Calculations on an In atom (neighbours O at 2.07, 2.10, 2.16 and 2.17 Å; H at 1.78 Å; nearest metal Zn at 3.14 Å; 1.78 Å from the defect) at an O vacancy holding one H (charge +1; as H on metal; the missing O was bonded to 2 In, 1 Ga and 1 Zn; nearest metals In at 2.0 Å, Zn at 2.2 Å, In at 2.8 Å, Ga at 3.3 Å and Ga at 3.5 Å) in amorphous InGaZnO4 cooled from the melt at 270 K/ps with r²SCAN (remark: not checked against measurements; a learned potential made the glass; includes a lasting rearrangement of the glass; without the cell's charged background, about 0.2 eV higher per unit of positive charge; with the core hole its sign may differ) yield an initial-state In 1s binding-energy shift (relative to its element's mean in the defect-free film) of 0.12 eV and an initial-state In 1s binding-energy shift (relative to the same atom without the defect) of 0.08 eV. With r²SCAN, we obtain for an In atom (with a share of the trapped electrons; neighbours O at 2.04, 2.18 and 2.31 Å; nearest metal In at 2.71 Å; 3.06 Å from the defect) at interstitial H (charge -1; as a hydroxyl; nearest metals Zn at 2.2 Å, In at 2.6 Å, Zn at 2.9 Å, In at 3.1 Å and In at 3.1 Å) in amorphous oxide of In and Zn in the atomic ratio 2:1 (remark: not checked against measurements; a learned potential made the glass; the structure isn't a minimum in HSE06; it may ionize in a larger cell; metals trap two of the electrons, and in HSE06 such forms are almost never as stable as charge +1; includes a lasting rearrangement of the glass; without the cell's charged background, about 0.2 eV higher per unit of positive charge; with the core hole its sign may differ) an initial-state In 1s binding-energy shift (relative to its element's mean in the defect-free film) of 0.47 eV and an initial-state In 1s binding-energy shift (relative to the same atom without the defect) of 0.50 eV.